Formula & Theory & Remark & Penetration barrier through the sheet from the landing site [eV] \\
\hline
one Pd atom on free-standing graphene with a single C vacancy, at 2% biaxial tension & rev-vdW-DF2 on r2SCAN+rVV10 geometries & not checked against measurements; leaving the opening costs more & 2.68 \\